Computed values

r²SCAN run on CdGeP2 [P-4m2] finished: ρ_calc = 4.556 g/cc, average nearest-neighbor distance = 2.410 Å, cell parameter a = 3.888 Å, c = 5.955 Å, average distance from the Ge site to its 4 nearest neighbors = 2.369 Å [lab value: CdGeP2 (chalcopyrite, I-42d): density = 4.62 g/cm³ (from lattice constants)]